Calculated properties

r2SCAN+D3(BJ)-ATM gives orthorhombic Cs1 Li2 O4 Rb1 Zn2 (C222) (ε = +2% along [001], all other strain components zero) a lowest optical phonon at the zone centre (negative if imaginary) of 47.64 cm⁻¹, a mean electronic relative permittivity of 3.422 and a long-wavelength refractive index (mean over directions) of 1.850.
DFT-PBEsol predicts that Cs2Ga2As2O (C2/m) (+6.75% shear strain between [100] and [010]) has a lowest optical phonon at the zone centre (negative if imaginary) of 48.89 cm⁻¹.
DFT (LDA) predicts that monoclinic S4 Te1 Zr1 (P2/m) has a bulk modulus of 41 GPa.
PET-OMat-S (machine-learned potential) predicts that rhombohedral Al1 Co2 La1 (R-3m) has a volume of 18.8 Å³/atom.